DFT results

When Bi4Sb3Te (space group P-3m1, trigonal) is calculated with r2SCAN+rVV10, the average volume per atom is 33.6 Å³/atom.
When SnI4 (space group P21/c) is calculated with r2SCAN meta-GGA, the electronic contribution to the dielectric constant from r2SCAN is 4.26.